Simulation summary

## S1 Sb1 Sc1 Se1 Te1, 2D slab, +1% biaxial strain in its plane
DFT-PBE results
directional harmonic mean hole mass ⟨1/m_h*⟩⁻¹: 0.574 m_0
total energy per atom referenced to zero strain: 1.534 meV per atom
average in-plane stress (tensile positive): 0.918 N/m

## Ge2 O3 Zn1 (space group C2/m)
LAK results
directional harmonic mean hole mass ⟨1/m_h*⟩⁻¹: 1.419 m_0

## PbHg2SeTe2 (space group Imm2)
DFT-PBEsol results
remark: doubtful
directional harmonic mean hole mass ⟨1/m_h*⟩⁻¹: 0.308 m_0

## ordered Sr0.5Ca0.5ZrO3 (space group Pmm2)
PW91 results
remark: doubtful
directional harmonic mean hole mass ⟨1/m_h*⟩⁻¹: 1.808 m_0